Cu (space group No. 225), interstitial N paired with Cl substituting for Cu, 108-site cell, d_pair = 3.84 Å, 1 host neighbor in common, CN(N–Cu) = 6 / r²SCAN / V_rel(pair) − ΣV_rel(isolated defects) 0.4 Å3 / maximum displacement d_max of the host atoms 0.20 Å / Cl Bader charge -0.61 e / d_min(Cl-Cu) 2.43 Å / offset Δr(Cl) from the lattice site 0.25 Å / N Bader charge -1.21 e